First-principles data

CdZn2Te3 in #36 / PET-OMat-S (machine-learned potential) / formation energy from the elements -0.47 eV/atom
zirconium trisulfide in #11, Fe_{S} (site 1 of 3), 8.33% Fe / r²SCAN+rVV10 / total magnetic moment per cell 2 Bohr magnetons / largest single-site spin moment (m_max) 2.578 Bohr magnetons
La5As4S in Fmmm, Al substituting for As (site 1 of 2), 1 in 12 / GAM / mean density of states in a window of roughly ±0.4 eV centred on EF 0.798 states/eV per atom
Ba2Sc2O5 in #123, Sr_{Sc}, 1 in 8 / DFT-PBEsol / total magnetic moment per cell 0.993 Bohr magnetons / largest single-site spin moment (m_max) 0.156 Bohr magnetons
YAuSi in #189, (10-10) facet, 18.0 Å film / TM / calculated bandgap 0.00 eV
Mg2PdAu8 in #12, (0 0 1) facet, 12.4 Å film / DFT-r2SCAN / calculated bandgap 0.00 eV
ZrTiSe4 in P2/m, Sb substituting for Zr, 1 in 4 / r²SCAN+rVV10 / unit cell dimension a 6.074 angstrom / unit-cell parameter b 3.695 angstrom / unit-cell edge length c 6.422 angstrom / avg. dopant–NN distance (6 neighbors) 2.724 angstrom / relative change in volume per atom 0.761 %
In5GaP4Sb2 in #8, Pb_{In} (site 2 of 5), 1 in 15 / DFT-r2SCAN / substitution energy E_sub 1.46 eV
Na3GaF6 in R-3, Pb substituting for Ga, 1 in 4 / DFT-PBEsol / substitution energy E_sub 3.76 eV
Ca3Pd2Ag in #123, (1 1 0) facet, 7.5 Å film / BEEF-vdW / calculated bandgap 0.00 eV
BaCo2N2, (101)-cut slab, about 8 Å thick (on the ordered crystal's own axes), with Zn for the outermost Co / BEEF-vdW / calculated bandgap 0.00 eV
Hf6FeIn2 in P-62m, Pb substituting for In, 1 in 6 / DFT-PBEsol / mean density of states in a window of roughly ±0.4 eV centred on EF 0.991 states/eV per atom